Calculated properties

HSE06 on r²SCAN+rVV10 geometries run on Al-doped monoclinic ZrO2 (P21/c) with Al on 6.25% of cation sites and charge-compensating vacancies on 1.56% of O sites, coherent with the (001) plane of the polar phase at 0% biaxial strain, in its own most stable orientation, one SQS supercell (Zr30Al2O63) (remark: not checked against measurements) finished: highest occupied state relative to that of the polar Pca2_1 film (anion alignment) = -0.03 eV, ΔE_C relative to the polar Pca21 film (aligned at the anions) = 0.01 eV